Computed values

monoclinic C₇H₅Cl₂O₂Re (P2₁/m, no. 11) / r2SCAN+SOC / SOC-induced valence-band spin splitting 0.00 meV / valence-band spin-splitting coefficient α 0.00 eV Å / conduction-band spin splitting 0.00 meV / CB spin-splitting coefficient α 0.00 eV Å
AuInS2 (P21) / r2SCAN+SOC / SOC-induced valence-band spin splitting 4 meV / conduction-band spin splitting 0.00 meV
ZnIn2S4 (P2/m) / r2SCAN+SOC / SOC-induced valence-band spin splitting 0.00 meV / valence-band spin-splitting coefficient α 0.00 eV Å / conduction-band spin splitting 0.00 meV / CB spin-splitting coefficient α 0.00 eV Å
triclinic C₁₆H₁₀AgF₆N₄O₂Sb (P-1, no. 2) / r2SCAN+SOC / SOC-induced valence-band spin splitting 0.00 meV / valence-band spin-splitting coefficient α 0.00 eV Å / conduction-band spin splitting 0.00 meV / CB spin-splitting coefficient α 0.00 eV Å
BaLaBi2Se6 (P21/c) / r2SCAN+SOC / SOC-induced valence-band spin splitting 0.00 meV / valence-band spin-splitting coefficient α 0.00 eV Å / conduction-band spin splitting 0.00 meV / CB spin-splitting coefficient α 0.00 eV Å
triclinic PdSnB₂O₆ (P-1, no. 2) / r2SCAN+SOC / SOC-induced valence-band spin splitting 0.00 meV / valence-band spin-splitting coefficient α 0.00 eV Å / conduction-band spin splitting 0.00 meV / CB spin-splitting coefficient α 0.00 eV Å
monoclinic CdKCl₂F (P2₁/m, no. 11) / r2SCAN+SOC / SOC-induced valence-band spin splitting 0.00 meV / valence-band spin-splitting coefficient α 0.00 eV Å / conduction-band spin splitting 0.00 meV / CB spin-splitting coefficient α 0.00 eV Å
tetragonal Ag₂La₂O₂TeS (P4mm, no. 99) / r2SCAN+SOC / SOC-induced valence-band spin splitting 0.00 meV / valence-band spin-splitting coefficient α 0.09 eV Å / conduction-band spin splitting 0.00 meV / CB spin-splitting coefficient α 0.09 eV Å
orthorhombic ZnSb / r2SCAN+SOC / SOC-induced valence-band spin splitting 0.00 meV / valence-band spin-splitting coefficient α 0.00 eV Å / conduction-band spin splitting 0.00 meV / CB spin-splitting coefficient α 0.00 eV Å
triclinic RhPS₄ (P-1, no. 2) / r2SCAN+SOC / SOC-induced valence-band spin splitting 0.00 meV / valence-band spin-splitting coefficient α 0.00 eV Å / conduction-band spin splitting 0.00 meV / CB spin-splitting coefficient α 0.00 eV Å
triclinic C₁₅H₁₅FN₂O₂ (P-1, no. 2) / r2SCAN+SOC / SOC-induced valence-band spin splitting 0.00 meV / valence-band spin-splitting coefficient α 0.00 eV Å / conduction-band spin splitting 0.00 meV / CB spin-splitting coefficient α 0.00 eV Å
Ba4VN4 (P-1) / r2SCAN+SOC / SOC-induced valence-band spin splitting 0.00 meV / valence-band spin-splitting coefficient α 0.00 eV Å / conduction-band spin splitting 0.00 meV / CB spin-splitting coefficient α 0.00 eV Å
monoclinic BaZnSe₂O₆ (P2₁/c, no. 14) / r2SCAN+SOC / SOC-induced valence-band spin splitting 0.00 meV / valence-band spin-splitting coefficient α 0.00 eV Å / conduction-band spin splitting 0.00 meV / CB spin-splitting coefficient α 0.00 eV Å
Ag2Mg3Cl8 (C2/m) / r2SCAN+SOC / SOC-induced valence-band spin splitting 0.00 meV / valence-band spin-splitting coefficient α 0.00 eV Å / conduction-band spin splitting 0.00 meV / CB spin-splitting coefficient α 0.00 eV Å
CaMgSc4O8 (R3m) / r2SCAN+SOC / SOC-induced valence-band spin splitting 0.00 meV / conduction-band spin splitting 0.00 meV
orthorhombic NbAg₃Cl₈ (C222, no. 21) / r2SCAN+SOC / SOC-induced valence-band spin splitting 5 meV / conduction-band spin splitting 0.00 meV / CB spin-splitting coefficient α 0.05 eV Å
monoclinic C₂H₁₂B₂N₂ (P2₁/c, no. 14) / r2SCAN+SOC / SOC-induced valence-band spin splitting 0.00 meV / valence-band spin-splitting coefficient α 0.00 eV Å / conduction-band spin splitting 0.00 meV / CB spin-splitting coefficient α 0.00 eV Å
monoclinic InBi₂K₃S₆ (C2/m, no. 12) / r2SCAN+SOC / SOC-induced valence-band spin splitting 0.00 meV / valence-band spin-splitting coefficient α 0.00 eV Å / conduction-band spin splitting 0.00 meV / CB spin-splitting coefficient α 0.00 eV Å
monoclinic Ag₂GeS₃ (Cc, no. 9) / r2SCAN+SOC / SOC-induced valence-band spin splitting 2 meV / valence-band spin-splitting coefficient α 0.08 eV Å / conduction-band spin splitting 0.00 meV / CB spin-splitting coefficient α 0.08 eV Å
monoclinic RhAuS₂ (C2/c, no. 15) / r2SCAN+SOC / SOC-induced valence-band spin splitting 0.00 meV / valence-band spin-splitting coefficient α 0.00 eV Å / conduction-band spin splitting 0.00 meV / CB spin-splitting coefficient α 0.00 eV Å
monoclinic Ca₄BiO₁₃P₃ (P2₁/m, no. 11) / r2SCAN+SOC / SOC-induced valence-band spin splitting 0.00 meV / valence-band spin-splitting coefficient α 0.00 eV Å / conduction-band spin splitting 0.00 meV / CB spin-splitting coefficient α 0.00 eV Å
monoclinic Cs₃VO₈C (Cm, no. 8) / r2SCAN+SOC / SOC-induced valence-band spin splitting 6 meV / conduction-band spin splitting 0.00 meV
triclinic C₁₅H₁₁FN₂O₃S (P-1, no. 2) / r2SCAN+SOC / SOC-induced valence-band spin splitting 0.00 meV / valence-band spin-splitting coefficient α 0.00 eV Å / conduction-band spin splitting 0.00 meV / CB spin-splitting coefficient α 0.00 eV Å
Li6US6 (R-3m) / r2SCAN+SOC / SOC-induced valence-band spin splitting 0.00 meV / valence-band spin-splitting coefficient α 0.00 eV Å / conduction-band spin splitting 0.00 meV / CB spin-splitting coefficient α 0.00 eV Å
KGeICl2 (P21/m) / r2SCAN+SOC / SOC-induced valence-band spin splitting 0.00 meV / valence-band spin-splitting coefficient α 0.00 eV Å / conduction-band spin splitting 0.00 meV / CB spin-splitting coefficient α 0.00 eV Å
monoclinic Ag₄P₂S₇ (C2/c, no. 15) / r2SCAN+SOC / SOC-induced valence-band spin splitting 0.00 meV / valence-band spin-splitting coefficient α 0.00 eV Å / conduction-band spin splitting 0.00 meV / CB spin-splitting coefficient α 0.00 eV Å
trigonal Sr₂H₃Cl (P-3m1, no. 164) / r2SCAN+SOC / SOC-induced valence-band spin splitting 0.00 meV / valence-band spin-splitting coefficient α 0.00 eV Å / conduction-band spin splitting 0.00 meV / CB spin-splitting coefficient α 0.00 eV Å
orthorhombic ZnCaSrSbAs (Cmc2₁, no. 36) / r2SCAN+SOC / SOC-induced valence-band spin splitting 17 meV / valence-band spin-splitting coefficient α 0.85 eV Å / conduction-band spin splitting 3 meV
Li2U4W4O25 (C2/c) / r2SCAN+SOC / SOC-induced valence-band spin splitting 0.00 meV / valence-band spin-splitting coefficient α 0.00 eV Å / conduction-band spin splitting 0.00 meV / CB spin-splitting coefficient α 0.00 eV Å
monoclinic CuK₃P₂S₇ (P2₁/c, no. 14) / r2SCAN+SOC / SOC-induced valence-band spin splitting 0.00 meV / valence-band spin-splitting coefficient α 0.00 eV Å / conduction-band spin splitting 0.00 meV / CB spin-splitting coefficient α 0.00 eV Å
tetragonal RbCsGeCl₄ (I4mm, no. 107) / r2SCAN+SOC / SOC-induced valence-band spin splitting 0.00 meV / valence-band spin-splitting coefficient α 0.09 eV Å / conduction-band spin splitting 0.00 meV / CB spin-splitting coefficient α 0.17 eV Å
monoclinic C₁₁H₁₁N₃ (C2, no. 5) / r2SCAN+SOC / SOC-induced valence-band spin splitting 0.00 meV / conduction-band spin splitting 0.00 meV